Computed values

Within HSE06 with spin–orbit coupling, electron transport in rhombohedral BaZr₄P₆O₂₄ in R-3, No. 148 (remark: The electrons are so heavy that they may hop rather than move in bands, which the calculation assumes) is found to have a 900 K Seebeck coefficient when doped to 1e+18 carriers per cubic centimeter of -786 μV/K, a 900 K Seebeck coefficient when doped to 1e+19 carriers per cubic centimeter of -588 μV/K, a 900 K Seebeck coefficient when doped to 1e+20 carriers per cubic centimeter of -389 μV/K and a 900 K Seebeck coefficient when doped to 1e+21 carriers per cubic centimeter of -191 μV/K.
Electron transport in orthorhombic BiCa₃Sb in Pmmn, No. 59 was studied in r2SCAN with spin–orbit coupling (remark: The undoped crystal's own electrons and holes change the coefficient by 10 μV/K or more up to 10¹⁸ per cm³ at 600 K and up to 10¹⁹ at 900 K, and the second set's often at heavier doping and lower temperature too. Those values hang on the gap, and on giving electrons and holes the same relaxation time. r2SCAN usually makes a gap too narrow. HSE06 gives these bands a gap of 0.82 eV), where its 900 K Seebeck coefficient when doped to 1e+18 carriers per cubic centimeter equals -119 μV/K, its 900 K Seebeck coefficient when doped to 1e+19 carriers per cubic centimeter equals -455 μV/K, its 900 K Seebeck coefficient when doped to 1e+20 carriers per cubic centimeter equals -314 μV/K and its 900 K Seebeck coefficient when doped to 1e+21 carriers per cubic centimeter equals -124 μV/K.